Computed values

V2TiWS8 [No. 25] / rVV10 / E_form -1.02 eV per atom
ordered In0.8Ga0.2As [No. 82] / DFT (PBEsol) / E_form -0.22 eV per atom
SrPtO3 [Cmcm] / DFT (PBEsol) / E_form -1.64 eV per atom
AgCo4Sn [No. 216] / r2SCAN meta-GGA (remark: doubtful) / E_form 0.22 eV per atom
ordered AgCa0.5Sr0.5Cl3 [No. 146] / DFT (PBEsol) / E_form -1.66 eV per atom
Fr4CuBr3 [No. 65] / vdW-DF2 / E_form -1.47 eV per atom
NbCoRuSi2 [I-4m2] / DFT (PBEsol) / E_form -0.51 eV per atom
Ca2ZnAl3 [R-3m] / HSE06 hybrid DFT (remark: doubtful: it includes the strain energy of another functional's geometry) / E_form -0.30 eV per atom